Within r2SCAN + Landauer transport, Zn substituting for Si at the (131) twin boundary in C54 TiSi2 (1.37 solute atoms per nm², with a the shortest axis and c the longest) (remark: this method missed its lab check on pure metals' clean boundaries; may not be converged) is found to have an increase in resistance-area product over the clean boundary of -0.12 fΩ m², a Sharvin-corrected specific resistance of 1.82 fΩ m², a mean probability of electron backscattering at the interface of 53.1 % and a specific Landauer conductance (per unit area) of 0.2921 ×10¹⁵ S/m².
Within r2SCAN + Landauer transport, the W impurity in a Σ3 [11̄0](112) symmetric tilt boundary of FCC Ir (substitutional solute on the Ir site, 2.76 atoms nm⁻²) (remark: this method missed its lab check on pure metals' clean boundaries; the solute hardly binds there; the solute's site lies off the boundary plane; may not be converged) is found to have an increase in resistance-area product over the clean boundary of 0.073 fΩ m², a Sharvin-corrected specific resistance of 0.648 fΩ m², a mean probability of electron backscattering at the interface of 56.5 % and a specific Landauer conductance (per unit area) of 0.8715 ×10¹⁵ S/m².
Within LAK + Landauer transport, Sn at the [11̄0]-tilt Σ3 (111) symmetric grain boundary in bcc W (substitutional solute on the W site, 5.75 atoms nm⁻²) (remark: the same calculation in r2SCAN missed its lab check on pure metals' clean boundaries; may not be converged) is found to have an increase in resistance-area product over the clean boundary of 0.73 fΩ m², a Sharvin-corrected specific resistance of 2.41 fΩ m², a mean probability of electron backscattering at the interface of 63.9 % and a specific Landauer conductance (per unit area) of 0.2656 ×10¹⁵ S/m².
Within PBEsol + Landauer transport, Ni at the Σ7 (321)[-111] symmetric tilt grain boundary in fcc Cu (substituting for Cu, 1.05 solute atoms per nm²) (remark: the same calculation in r2SCAN missed its lab check on pure metals' clean boundaries; the solute hardly binds there; the solute's site lies off the boundary plane; may not be converged) is found to have an increase in resistance-area product over the clean boundary of 0.012 fΩ m², a Sharvin-corrected specific resistance of 0.167 fΩ m², a mean probability of electron backscattering at the interface of 16.1 % and a specific Landauer conductance (per unit area) of 0.9614 ×10¹⁵ S/m².
Si at the Σ11 (332)[11̄0] STGB in fcc Al (substitutional solute on the Al site, 0.89 atoms nm⁻²) was studied in PBEsol + Landauer transport (remark: the same calculation in r2SCAN missed its lab check on pure metals' clean boundaries; may not be converged), where its increase in resistance-area product over the clean boundary equals -0.001 fΩ m², its Sharvin-corrected specific resistance equals 0.310 fΩ m², its mean probability of electron backscattering at the interface equals 31.2 % and its specific Landauer conductance (per unit area) equals 1.008 ×10¹⁵ S/m².
the ruthenium-containing [11̄0] symmetric tilt boundary Σ11(332) in bcc molybdenum (substitutional solute on the Mo site, 4.3 atoms nm⁻²) was studied in r2SCAN + Landauer transport (remark: this method missed its lab check on pure metals' clean boundaries; the functionals differ widely on the added resistance; may not be converged), where its increase in resistance-area product over the clean boundary equals -0.065 fΩ m², its Sharvin-corrected specific resistance equals 0.849 fΩ m², its mean probability of electron backscattering at the interface equals 50.5 % and its specific Landauer conductance (per unit area) equals 0.5952 ×10¹⁵ S/m².
the P-doped Σ9 (114)[11̄0] symmetric tilt grain boundary in fcc Rh (substitutional solute on the Rh site, 0.82 atoms nm⁻²) was studied in PBEsol + Landauer transport (remark: the same calculation in r2SCAN missed its lab check on pure metals' clean boundaries; may not be converged), where its increase in resistance-area product over the clean boundary equals 0.045 fΩ m², its Sharvin-corrected specific resistance equals 0.464 fΩ m², its mean probability of electron backscattering at the interface equals 52.2 % and its specific Landauer conductance (per unit area) equals 1.126 ×10¹⁵ S/m².
Mg substituting for Cu at the Σ5 (310)[001] symmetric tilt grain boundary in θ-CuAl2 (2.2 solute atoms/nm²) was studied in r2SCAN + Landauer transport (remark: this method missed its lab check on pure metals' clean boundaries; may include another fault beside the boundary; may not be converged), where its increase in resistance-area product over the clean boundary equals 0.087 fΩ m², its Sharvin-corrected specific resistance equals 0.589 fΩ m², its mean probability of electron backscattering at the interface equals 35.3 % and its specific Landauer conductance (per unit area) equals 0.5985 ×10¹⁵ S/m².
the Σ7(321)[1̄11] symmetric tilt GB of CsCl-type RuAl with Cu replacing Ru (1.0 solute atoms/nm²) was studied in LAK + Landauer transport (remark: the same calculation in r2SCAN missed its lab check on pure metals' clean boundaries; may not be converged), where its increase in resistance-area product over the clean boundary equals -0.18 fΩ m², its Sharvin-corrected specific resistance equals 1.00 fΩ m², its mean probability of electron backscattering at the interface equals 57.8 % and its specific Landauer conductance (per unit area) equals 0.5760 ×10¹⁵ S/m².
the MnP-type NiSi (011) twin boundary with Zn in place of Si (3.01 solute atoms/nm²) was studied in r2SCAN + Landauer transport (remark: this method missed its lab check on pure metals' clean boundaries; the solute hardly binds there; the solute's site lies off the boundary plane; may not be converged), where its increase in resistance-area product over the clean boundary equals 0.99 fΩ m², its Sharvin-corrected specific resistance equals 2.83 fΩ m², its mean probability of electron backscattering at the interface equals 61.4 % and its specific Landauer conductance (per unit area) equals 0.2171 ×10¹⁵ S/m².